Calculated properties

When Pd6ZnAs (P4/mmm) is calculated with r²SCAN, the main component Vzz of the EFG tensor at Zn is 0.50 ×10²¹ V/m², the electric field gradient asymmetry η at the zinc nucleus is 0.00, the Zn quadrupolar coupling magnitude is 1.48 MHz, the position of the highest-frequency peak in the zinc NQR spectrum is 0.445 MHz, the main component Vzz of the EFG tensor at As is 1.10 ×10²¹ V/m² and the electric field gradient asymmetry η at the arsenic nucleus is 0.00.